Computed values

PBEsol run on Sc2InN3 (P-3m1) finished: static dielectric constant = 44.8
LDA run on ordered Sn0.5Ge0.5Se (#8) finished: volume = 23.4 Å³ per atom
PBE run on ordered Mg0.375Zn0.625O (#44), +1.5% biaxial strain parallel to (010) finished: hole mass (harmonic mean over directions) = 0.844 m_e, energy relative to the unstrained cell = 3.404 meV/atom, mean in-plane stress, positive in tension = 2.923 GPa
PBE+D3(BJ) run on vanadium sulfide (VS2) (#164), (0001) plane strained biaxially by +3.6%, remaining dimensions unchanged finished: mean distance to the nearest neighbour = 2.361 Å, shortest distance from V to its first shell of neighbours = 2.361 Å, longest distance from V to its first shell of neighbours = 2.361 Å